Simulation summary

Crystal; Space group; Method; Remark; Energy of mixing ΔE_mix (reference states: Hg2Br3I and Hg2Cl3I, both in space group Pmm2) [meV atom⁻¹]
orthorhombic ordered HgBr1.25Cl0.25I0.5; Fmm2; r2SCAN+D3(BJ); doubtful: the cell and its end members may not have kept one structure; 1.261